1. F-terminated Si(110) (one F per surface Si atom), etch step (*Si)(*SiF)2SiF + MeOH(g) → (*Si)(*SiF)2Si(OCH3) + HF(g) (MeOH replacing F), in-plane cell area of 1.25 nm²: transition-state theory on HSE06-D3(BJ)//r2SCAN+rVV10 with a CCSD(T) cluster correction (remark: r2SCAN+rVV10 missed its lab check on barriers) log10 of the elementary-step rate per free surface site in s⁻¹ from the gas at p = 1 Torr and T = 25 °C -14.1, log10 of the elementary-step rate per free surface site in s⁻¹ from the gas at p = 1 Torr and T = 250 °C -7.6, log10 of the elementary-step rate per free surface site in s⁻¹ from the gas at p = 1 Torr and T = 600 °C -3.9, log10(k/s⁻¹) for barrier crossing from the adsorbed state at 25 °C -9.4, log10(k/s⁻¹) for barrier crossing from the adsorbed state at 250 °C -0.2, log10(k/s⁻¹) for barrier crossing from the adsorbed state at 600 °C 4.7
2. α-cristobalite SiO2(101) with 4.9 single silanols per nm², etch step (*NH)3SiF + HF(g) → (*NH)2SiF2 + *NH2 (HF breaking the Si-N back bond; NH in place of three of the site's O neighbours), 1.63 nm² cell: transition-state theory on r2SCAN+rVV10 (remark: this method missed its lab check on barriers) log10 of the gas-surface reaction rate per open site in s⁻¹ at 1 Torr and 250 °C, gas phase as the initial state -1.7, log10 of the gas-surface reaction rate per open site in s⁻¹ at 1 Torr and 600 °C, gas phase as the initial state -0.1, log10(k/s⁻¹) from the adsorbed state at 25 °C -5.4, log10(k/s⁻¹) from the adsorbed state at 250 °C 2.0, log10(k/s⁻¹) from the adsorbed state at 600 °C 5.9
3. GaN(0001) with H background coverage around the reaction site, reaction GaCl3(g) + NH2* → NH(GaCl2)* + HCl(g) (exchange with a surface group; the two bonds swap partners) at a surface Ga atom, 0.75 ML H coverage, H on an adjacent Ga, 1.05 nm² surface cell: transition-state theory on rev-vdW-DF2//r2SCAN+rVV10 (remark: not checked against measurements; the products lie above the transition state; the surface rearranged as it relaxed) common logarithm of the barrier-crossing frequency per free site, in s⁻¹, from the gas at 1 Torr and 900 °C 4.1, common logarithm of the barrier-crossing frequency per free site, in s⁻¹, from the gas at 1 Torr and 1100 °C 3.8, log10(k/s⁻¹) from the adsorbed state at 700 °C 5.3, log10(k/s⁻¹) from the adsorbed state at 900 °C 6.7, log10(k/s⁻¹) from the adsorbed state at 1100 °C 7.7
4. otherwise H-terminated Ge(001)-(2×1), reaction GeH4(g) → GeH3* + H* (dissociative adsorption) at the two atoms of one dimer (bare Ge and bare Ge), surface supercell of 2.56 nm²: transition-state theory on HSE06-D3(BJ)//r2SCAN+rVV10 with a ωB97M-V cluster correction (remark: r2SCAN+rVV10 missed its lab check on barriers) common logarithm of the barrier-crossing frequency per free site, in s⁻¹, from the gas at 1 Torr and 300 °C -0.8, common logarithm of the barrier-crossing frequency per free site, in s⁻¹, from the gas at 1 Torr and 400 °C -0.2, common logarithm of the barrier-crossing frequency per free site, in s⁻¹, from the gas at 1 Torr and 500 °C 0.2, log10(k/s⁻¹) from the adsorbed state at 300 °C 5.2, log10(k/s⁻¹) from the adsorbed state at 400 °C 6.3, log10(k/s⁻¹) from the adsorbed state at 500 °C 7.1
5. H-covered Si(001)-2×1, with one C atom just under the site, reaction Si2H6(g) + H* → SiH3* + SiH4(g) (exchange with a surface group; the molecule's Si atom gives one of its own H atoms to the leaving group, and takes the surface's) at a surface Si atom, surface supercell of 2.36 nm²: transition-state theory on r2SCAN+rVV10 (remark: not checked against measurements) common logarithm of the barrier-crossing frequency per free site, in s⁻¹, from the gas at 1 Torr and 400 °C -10.1, common logarithm of the barrier-crossing frequency per free site, in s⁻¹, from the gas at 1 Torr and 600 °C -7.1, common logarithm of the barrier-crossing frequency per free site, in s⁻¹, from the gas at 1 Torr and 800 °C -5.2, common logarithm of the barrier-crossing frequency per free site, in s⁻¹, from the gas at 1 Torr and 1000 °C -3.9, log10(k/s⁻¹) from the adsorbed state at 400 °C -1.8, log10(k/s⁻¹) from the adsorbed state at 600 °C 1.5
6. Si0.5Ge0.5(100)-2×1 capped with one H per dimer atom, etch step (*Ge)2(*SiH)GeH + H2O(g) → (*Ge)2GeH(OH) + *SiH2 (H2O breaking the Ge-Si dimer bond), cell area 1.22 nm²: transition-state theory on HSE06-D3(BJ)//r2SCAN+rVV10 (remark: r2SCAN+rVV10 missed its lab check on barriers; one random arrangement of the alloy) log10 of the gas-surface reaction rate per open site in s⁻¹ at 1 Torr and 25 °C, gas phase as the initial state -19.6, log10 of the gas-surface reaction rate per open site in s⁻¹ at 1 Torr and 250 °C, gas phase as the initial state -9.9, log10 of the gas-surface reaction rate per open site in s⁻¹ at 1 Torr and 600 °C, gas phase as the initial state -4.6, log10(k/s⁻¹) from the adsorbed state at 25 °C -13.6, log10(k/s⁻¹) from the adsorbed state at 250 °C -2.7
7. hydroxylated monoclinic ZrO2(-111), with 4.5 bridging OH per nm², reaction O-Zr(NEtMe)3* + H2O → O-Zr(NEtMe)2(OH)* + HNEtMe (co-reactant's ligand exchange; following O-H* + Zr(NEtMe)4 → O-Zr(NEtMe)3* + HNEtMe; the grafted Zr is bonded to two O of the surface), 1.33 nm² cell: transition-state theory on rev-vdW-DF2//r2SCAN+rVV10 (remark: r2SCAN+rVV10 missed its lab check on barriers; the barrier may be largely the molecule's release from another site) common logarithm of the barrier-crossing frequency per free site, in s⁻¹, from the gas at 1 Torr and 200 °C 2.9, common logarithm of the barrier-crossing frequency per free site, in s⁻¹, from the gas at 1 Torr and 300 °C 2.6, common logarithm of the barrier-crossing frequency per free site, in s⁻¹, from the gas at 1 Torr and 400 °C 2.5, log10(k/s⁻¹) from the adsorbed state at 100 °C 1.4, log10(k/s⁻¹) from the adsorbed state at 200 °C 3.9, log10(k/s⁻¹) from the adsorbed state at 300 °C 5.4
8. hydroxylated anatase TiO2(001) surface with 4.7 terminal OH per square nanometre, etch step HBr(g) → Br (on 1 Ti) + H (on 1 O) (HBr splitting its H-Br bond, starting over Ti and O), cell area 1.28 nm²: transition-state theory on r2SCAN+rVV10 (remark: not checked against measurements) log10 of the gas-surface reaction rate per open site in s⁻¹ at 1 Torr and 250 °C, gas phase as the initial state 4.3, log10 of the gas-surface reaction rate per open site in s⁻¹ at 1 Torr and 600 °C, gas phase as the initial state 3.8, log10(k/s⁻¹) from the adsorbed state at 25 °C 10.7, log10(k/s⁻¹) from the adsorbed state at 250 °C 11.3, log10(k/s⁻¹) from the adsorbed state at 600 °C 11.6